Calculated properties

Crystal & System & Functional & Remark & NQCC C_Q for Ga-71 [MHz] \\
\hline
low-density amorphous InGaZnO4 (4.75 g/cm³) & Ga atom (bonded to 4 O; 3.31 Å from the defect) at an O vacancy (charge +2; the missing O was bonded to 1 In, 1 Ga and 1 Zn; nearest metals Zn at 2.0 Å, In at 2.3 Å, Ga at 2.9 Å, Zn at 3.2 Å and Ga at 3.3 Å) & LAK on r2SCAN geometries & such values missed their lab check; a learned potential made the glass & -24.7 \\